First-principles data

compound; system; method; CQ(⁷⁵As) [MHz]; spin density integrated over the atom's Voronoi cell [electrons]
cubic GaAs; arsenic–boron complex (As(Ga)–B(Ga)), charge +1, spin 1/2, about Cs symmetry, nucleus: As with 1 B at 2.13 Å, 2 Ga at 2.51 Å and 1 As at 2.65 Å, with the most spin; DD-PBE0 on HSE06 geometries; 96.7; 0.240